Calculated properties

crystal & symmetry & system & functional & remark & result & lab value \\
\hline
lead metastannate (PbSnO₃) & R3c, #161 & - & SevenNet-0 (machine-learned potential) & - & ΔHf -1.4 eV per atom & - \\
gold monoselenide (AuSe) & C2/m, #12 & - & DFT-LDA & - & DOS near EF (about ±0.2 eV) 0.230 states/eV per atom; mean carrier speed at the Fermi energy 5.842 10⁵ m/s & - \\
1T-platinum diselenide & - & 2D form, 5 ML & GGA-PBE & - & DOS near EF (about ±0.2 eV) 0.201 states/eV per atom & - \\
SnSi₅C₆ & P3m1, #156 & Hᵢ× defect, relative to the pure elements, supercell of 48 atoms & r2SCAN meta-GGA & doubtful: it includes the strain energy of another functional's geometry & E_f 2.4 eV & - \\
ZnCd₃TeSe₃ & R3m, #160 & - & SevenNet-0 (machine-learned potential) & - & transverse elastic wave velocity in the polycrystal 1.599 km s⁻¹; Debye temperature from elastic constants 172.9 K & - \\
ordered AlP₀.₂₅As₀.₇₅ & Amm2, #38 & - & GGA-PBE & - & calculated Eg 1.3 eV & - \\
Sn₂CuAu & P6̄m2, #187 & (112̄0) surface plane, d_slab = 6.3 Å & r2SCAN meta-GGA & doubtful: it includes the strain energy of another functional's geometry & surface energy 0.8 J m-2 & - \\
ordered InSe₀.₅S₀.₅ & P3̄m1, #164 & 2D form, 1-layer-thick film & DFT-LDA & doubtful & EA 4.5 eV & - \\
Li2SnN2 & P-3m1 & - & r2SCAN meta-GGA & - & volume per atom 10 Å³/atom & - \\
HfWN2 & P-6m2 & (11-20) surface, 4.4 Å film & GGA-PBE & - & surface energy 2.5 J m-2 & - \\
CdSrSbF & P4/nmm, #129 & (100) surface plane, d_slab = 6.6 Å & HSE06@PBE & - & EA 2.8 eV & - \\
Hf2Zr2N3 & R3m & (11-20) surface, 8.0 Å film & GGA-PBE & - & mean NN distance 2.144 Å; geometric slab thickness excluding atomic radii 6.559 Å; shortest interatomic contact 2.034 Å & - \\
boron nitride (BN) & P6̄m2, #187 & 2D form, 2 ML & HSE06@PBE & doubtful & EA 1.0 eV & BN (cubic, F-43m): electron affinity -0.3 eV \\
GeSi₅ & I4̄m2, #119 & (100) surface plane, H-terminated 3.9 Å slab & WC & - & calculated Eg 2.0 eV & - \\
PtHfSe₂Te₂ & - & V(Pt)× defect in a sheet, relative to the pure elements, supercell of 36 atoms & GGA-PBEsol & - & E_f 2.0 eV & - \\
Cs₃HF₂ & Immm, #71 & (001) surface plane, d_slab = 6.4 Å & SevenNet-l3i5 (machine-learned potential) & - & surface energy 0.3 J m-2 & - \\
Au3AsS3 & R3c & - & PET-MAD-S 1.6 (machine-learned potential) & - & elastic stiffness c44 12.66 GPa; largest normal-mode wavenumber at the simulation cell's Brillouin-zone center 366.3 cm^-1; νH 0.347; speed of sound (longitudinal, polycrystalline) 2.267 km s⁻¹; transverse elastic wave velocity in the polycrystal 1.097 km s⁻¹; Debye temperature from elastic constants 130.7 K & - \\
Al₂GaP₂As & Imm2, #44 & (010) surface plane, d_slab = 11.8 Å & PBE+D3(BJ) & doubtful: it includes the strain energy of another functional's geometry & surface energy 1.2 J m-2 & - \\
Ni₃Fe₂TiO₈ & C2/m, #12 & - & LDA (VWN) & doubtful & net magnetization 0.3 μB per atom & Ni1.5FeTi0.5O4 (alloy, spinel, Fd-3m): saturation moment per atom 0.207 μB (from measurements above 20 K) \\
LiAlTe2 & I-42d & - & PET-OMat-S (machine-learned potential) & - & volume per atom 31 Å³/atom & - \\
Hf3ZrN4 & Imm2 & (100) surface, 4.7 Å film & GGA-PBE & - & DOS near EF (about ±0.2 eV) 0.628 states/eV per atom & - \\
In₂NAs & P3m1, #156 & (112̄0) surface plane, d_slab = 5.8 Å & PET-OMat-S (machine-learned potential) & - & surface energy 0.4 J m-2 & - \\
ZnMgSSe & P3m1, #156 & Cl(Se) defect, site fraction 1/9 & GGA-PBEsol & - & cell parameter a 4.030 Å; length of lattice vector c 6.489 Å; mean dopant–neighbour distance over the 4 closest atoms 2.597 Å; change in average atomic volume 1.214 % & - \\
In₃NPAs & P3m1, #156 & (112̄0) surface plane, d_slab = 6.0 Å & GGA-PBEsol & - & calculated min. direct gap 0.680 eV & - \\
ordered Mg₀.₅Hg₀.₅S & R3m, #160 & (112̄0) surface plane, d_slab = 8.1 Å & PBEsol+D3(BJ) & - & surface energy 0.7 J m-2 & - \\
CoPd3Ag5Sn3 & P3m1 & - & GGA-PBE & doubtful: it includes the strain energy of another functional's geometry & ΔHf 0.0 eV per atom & - \\
SrSnP & P4/nmm & (100) surface, 4.3 Å film & r2SCAN meta-GGA & - & DOS near EF (about ±0.2 eV) 0.311 states/eV per atom & - \\
BaSeS & Cc & - & HSE06@PBE & - & calculated min. direct gap 1.958 eV & - \\
AlTi₂N MAX phase & - & (112̄0) surface plane, d_slab = 7.4 Å & MACE-MPA-0 (machine-learned potential) & - & surface energy 2.2 J m-2 & - \\
Zn₂MgS₂Se & P3m1, #156 & - & GGA-PBE & - & cell parameter a 3.977 Å; length of lattice vector c 9.759 Å & - \\
Al₂Ru₃Nb & P3̄m1, #164 & - & PET-MAD-S 1.6 (machine-learned potential) & - & ΔHf -0.8 eV per atom & - \\
CuPt-ordered In₀.₅Ga₀.₅P & - & (112̄0) surface plane, d_slab = 4.0 Å & DFT-LDA & - & ionization potential 5.7 eV & - \\